Simulation summary

| Formula | Symmetry | Theory | Calculated band gap [eV] |
|---|---|---|---|
| NaYTe2 | R-3m | hybrid DFT (HSE06) | 1.89 |